Simulation summary

bare α-Al2O3(0001), reaction HfCl4 → HfCl3* + Cl* (dissociative adsorption), 1.37 nm² cell by HSE06-D3(BJ)//r2SCAN+rVV10 (remark: r2SCAN+rVV10 missed its lab check on barriers) → activation barrier relative to the adsorbed state 0.34 eV, transition state energy with respect to the isolated reactants -4.28 eV, backward reaction barrier 0.07 eV